Computed values

rhombohedral La$_2$RuAl$_3$ (space group R$\bar{3}$m, no. 166) / r2SCAN / Im ε$_{inter}$ at ħω = 0.5 eV 49 / Im ε$_{inter}$ at ħω = 0.75 eV 50 / Im ε$_{inter}$ at ħω = 1 eV 55 / Im ε$_{inter}$ at ħω = 1.25 eV 37 / Im ε$_{inter}$ at ħω = 1.5 eV 31 / Im ε$_{inter}$ at ħω = 2 eV 24
SrB2S4 (space group P21/c) / GW (G₀W₀@r2SCAN) / calculated smallest valence-to-conduction band separation at the same k-point 4.50 eV / Z$_{VBM}$ 0.79 / Z$_{CBM}$ 0.81 / calculated band gap in the presence of spin-orbit coupling 4.50 eV / calculated lowest direct bandgap including spin-orbit interaction 4.50 eV
MgRh2PdB (space group P4/mmm) / r2SCAN / ω$_p$ 3.58 eV / root mean square (RMS) electron velocity on the Fermi surface 3.29 ×10⁵ m/s / ρ$_0$ × λ 14.1 ×10⁻¹⁶ Ω m² / ħω_p,min 3.57 eV / maximum plasma frequency 3.58 eV / ρλ product along the best axis 13.7 ×10⁻¹⁶ Ω m²
Mg6CrN5 (space group P63/mcm) / r2SCAN / V$_{zz}$(Mg) 1.74 ×10²¹ V/m² / magnesium electric field gradient (EFG) asymmetry parameter 0.45 / Mg NQCC (absolute value) 8.36 MHz / highest ν$_{NQR}$(Mg) 2.42 MHz / V$_{zz}$(Cr) 8.48 ×10²¹ V/m² / chromium electric field gradient (EFG) asymmetry parameter 0.77
tetragonal Hf$_4$NbN$_4$ (space group I4/m, no. 87) / r2SCAN / bulk modulus B$_0$ 254 GPa
triclinic CuCoIrO$_6$ (space group P$\bar{1}$, no. 2) / r2SCAN+U / Cu 3d orbital occupancy per atom 9.1 / copper 3d band centre (filled states only, Fermi level at zero) -3.79 eV / Co 3d orbital occupancy per atom 7.1 / cobalt 3d band centre (filled states only, Fermi level at zero) -2.73 eV / Ir 5d orbital occupancy per atom 6.0 / iridium 5d band centre (filled states only, Fermi level at zero) -5.27 eV
monoclinic Tl$_3$BiBr$_6$ (space group P2$_1$/c, no. 14) / r2SCAN+rVV10 / cell volume per atom 34.8 Å^3/atom
monoclinic YAg$_5$ (space group C2/m, no. 12) / r2SCAN / reflectance at a wavelength of 450 nm 46 % / reflectance at a wavelength of 550 nm 61 % / reflectance at a wavelength of 633 nm 66 % / reflectance at a wavelength of 650 nm 66 %
monoclinic Cs$_3$LaBi$_2$S$_6$ (space group C2/m, no. 12) / r2SCAN+rVV10 / Cs 5p orbital occupancy per atom 6.0 / centroid of the occupied Cs 5p PDOS (E$_{VBM}$ = 0) -8.10 eV / La 5d orbital occupancy per atom 1.7 / La 4f orbital occupancy per atom 0.2 / centroid of the occupied La 4f PDOS (E$_{VBM}$ = 0) -0.94 eV / Bi 6s orbital occupancy per atom 2.0
orthorhombic Ni$_2$RhP (space group Cmcm, no. 63) / r2SCAN / ε$_1$ at 633 nm -2.4 / ε$_2$ at 633 nm 20
Ba4Cu3ScO9 (space group Pm-3n) / r2SCAN / Ba 5p orbital occupancy per atom 5.9 / barium 5p band centre (filled states only, Fermi level at zero) -11.23 eV / Cu 3d orbital occupancy per atom 9.2 / copper 3d band centre (filled states only, Fermi level at zero) -3.07 eV / Sc 3d orbital occupancy per atom 1.3 / scandium 3d band centre (filled states only, Fermi level at zero) -3.24 eV
Cs2Au2P2S6 (space group C2/m) / r2SCAN+rVV10 shifted to the HSE06 gap / RI at 589 nm (vibration direction 7° from a) 2.25 / real part of the refractive index for E ∥ b at 589 nm 2.33 / n (λ = 589 nm, E nearly ⊥ ab) 2.41
cubic MgRuRhSn (space group F$\bar{4}$3m, no. 216) / r2SCAN / Sn 5p orbital occupancy per atom 2.8 / tin 5p band centre (filled states only, Fermi level at zero) -3.84 eV
monoclinic Zr$_3$PSe$_3$ (space group P2$_1$/m, no. 11) / r2SCAN / Zr-4d N(E$_F$) per eV per Zr atom 0.66 / P-3p N(E$_F$) per eV per P atom 0.061 / Se-4p N(E$_F$) per eV per Se atom 0.11
tetragonal Rh$_5$IrZn$_4$ (space group P4/mmm, no. 123) / r2SCAN / reflectance at a wavelength of 450 nm 59 % / reflectance at a wavelength of 550 nm 61 % / reflectance at a wavelength of 633 nm 65 % / reflectance at a wavelength of 650 nm 66 %
cubic ZrTe$_3$O$_8$ (space group Ia$\bar{3}$, no. 206) / r2SCAN / mass per unit volume 5.41 g/cm³
monoclinic Ba$_4$PdPtCl$_2$ (space group P2/m, no. 10) / r2SCAN+rVV10 / Im ε$_{inter}$ at ħω = 3 eV 5.8 / Im ε$_{inter}$ at ħω = 5 eV 4.6
monoclinic Na$_6$Ge$_2$S$_7$ (space group C2/c, no. 15) / r2SCAN+SOC / valence-band spin splitting 0.00 meV / linear spin-splitting coefficient for holes 0.00 eV Å / SOC-induced conduction-band spin splitting 0.00 meV / spin-splitting strength α in the conduction band 0.00 eV Å
Ta2Nb4W (space group P-1) / r2SCAN / shear modulus μ 46.2 GPa / modulus of elasticity 129 GPa / Poisson ratio 0.39 / mass per unit volume 12.3 g/cm³ / bulk modulus B 199 GPa / universal elastic anisotropy (A$_U$) 0.48
La2Y3Ga4 (space group P21/c) / r2SCAN / DOS(E$_F$) 0.68 per eV per atom
Ti2MnIr2AgAl2 (space group P-4m2) / r2SCAN / Im ε$_{inter}$ at ħω = 0.5 eV 31 / Im ε$_{inter}$ at ħω = 0.75 eV 29 / Im ε$_{inter}$ at ħω = 1 eV 17 / Im ε$_{inter}$ at ħω = 1.25 eV 19 / Im ε$_{inter}$ at ħω = 1.5 eV 20 / Im ε$_{inter}$ at ħω = 2 eV 21
hexagonal SrRhGa$_3$ (space group P6$_3$/mmc, no. 194) / r2SCAN / V$_{zz}$(Ga) -5.56 ×10²¹ V/m² / gallium electric field gradient (EFG) asymmetry parameter 0.85 / Ga NQCC (absolute value) 23.0 MHz / highest ν$_{NQR}$(Ga) 12.8 MHz
natrolite (Na$_2$Al$_2$Si$_3$O$_{10}$·2H$_2$O) / r2SCAN / energy above the convex hull 0.0 meV per atom / cohesive energy 5.40 eV per atom / mass per unit volume 2.26 g/cm³ [experiment: density = 2.25 g/cm³ (natrolite)]
beta-Li$_2$TiO$_3$ / r2SCAN shifted to the HSE06 gap / n(589 nm, E ⊥ ab) 2.02 / a-axis refractive index at 589 nm 2.15 / real part of the refractive index for E ∥ b at 589 nm 2.16
orthorhombic Y$_5$Sn$_{13}$ (space group Immm, no. 71) / r2SCAN / E$_f$ -0.52 eV per atom
cubic Mn$_4$Al$_{13}$Si$_4$ (space group F$\bar{4}$3m, no. 216) / r2SCAN / Mn 3d orbital occupancy per atom 6.2 / manganese 3d band centre (filled states only, Fermi level at zero) -2.32 eV / Al 3p orbital occupancy per atom 2.1 / aluminum 3p band centre (filled states only, Fermi level at zero) -4.55 eV / Si 3p orbital occupancy per atom 2.9 / silicon 3p band centre (filled states only, Fermi level at zero) -4.56 eV
orthorhombic La$_2$Pt (space group Pnma, no. 62) / r2SCAN / bulk modulus B$_0$ 52 GPa
tetragonal MoRu$_5$Ga$_4$ (space group P4/mmm, no. 123) / r2SCAN / unscreened intraband plasma energy 5.64 eV / minimum Drude plasma frequency over polarization directions 3.38 eV / position of the lowest plasmon resonance 22.28 eV / absorptance averaged over the solar spectrum in the opaque limit 41 % / light transmittance τ$_v$ of a 10 nm layer 22 % / spectral width of the hyperbolic regime 0.00 eV
tetragonal LaIr$_4$Ge$_6$ (space group I$\bar{4}$2m, no. 121) / r2SCAN / perceptual lightness L* 73 / CIE 1976 a* coordinate -3 / b* value -1 / C* (CIELAB color) 3
cubic CuFeCr$_4$Se$_4$S$_4$ (space group F$\bar{4}$3m, no. 216) / r2SCAN / average Cu Bader charge 0.61 e / average Fe Bader charge 1.06 e / average Cr Bader charge 1.34 e / average Se Bader charge -0.83 e / average S Bader charge -0.92 e
LaAuZn2 (space group Cmcm) / r2SCAN / V$_{zz}$(La) 7.82 ×10²¹ V/m² / lanthanum electric field gradient (EFG) asymmetry parameter 0.44 / La NQCC (absolute value) 39.0 MHz / highest ν$_{NQR}$(La) 8.18 MHz / V$_{zz}$(Zn) -2.73 ×10²¹ V/m² / zinc electric field gradient (EFG) asymmetry parameter 0.36
tetragonal CePdCuGe$_2$ (space group I$\bar{4}$m2, no. 119) / r2SCAN / V$_{zz}$(Pd) -0.35 ×10²¹ V/m² / palladium electric field gradient (EFG) asymmetry parameter 0.34 / Pd NQCC (absolute value) 5.58 MHz / highest ν$_{NQR}$(Pd) 1.64 MHz / V$_{zz}$(Cu) 0.04 ×10²¹ V/m² / copper electric field gradient (EFG) asymmetry parameter 0.06